DFT results

| crystal | symmetry | system | method | result |
|---|---|---|---|---|
| Zn3S2Se | #156 | - | Stillinger-Weber (force field) | volume per atom 21 Å³/atom |
| NiCoB2 | #38 | -1.5% (001) biaxial strain | PBEsol | unit-cell parameter a 2.929 Å; b-axis lattice constant 2.831 Å; c-axis lattice parameter 7.298 Å; crystal density 7.642 g/cm^3; nearest-neighbor distance averaged over all atoms 1.936 Å; shortest B–X distance (X in the first shell) 1.797 Å |